Simulation summary

Formula; Space group; Theory; Remark; E_form [eV per atom]
La2RuNi3Si4; P4mm; PBE; -; -0.73
ordered PdGe₀.₅Si₀.₅; No. 4; PBE; -; -0.37
Ca2ZrSnO6; P4/mmm; LDA; -; -3.01
In₃Ga₄As₃Sb₄; No. 160; LDA; doubtful: it includes the strain energy of another functional's geometry; -0.14
ordered In₀.₅Al₀.₅Te; No. 166; LDA; doubtful: it includes the strain energy of another functional's geometry; -0.29
Ga₃Al₃Bi₂N₄; No. 8; PET-OMat-S (machine-learned potential); -; -0.30
Pb3Hg2S3Se2; R3m; PBE; -; -0.31
TaMo₂; No. 139; PET-OMat-S (machine-learned potential); -; -0.16